Computed values

crystal	system	theory	remark	result
a single Y adatom on θ-TaN(0001), with a full layer of NH in the places of the next N	-	RPBE	the same calculation in r2SCAN+rVV10 missed its lab check on metal adatoms; it has partly or wholly broken a bond of the surface; an idealized termination	adatom adsorption energy, E<sub>ads</sub> = E(slab+atom) − E(slab) − E(atom) -4.903 eV
α-bismuth(III) telluride	bismuth-site antimony (Sb<sub>Bi</sub>)	r2SCAN+rVV10 with HSE06 band edges	this method missed its lab check	stable dopant charge state q (the only one) 0.00 e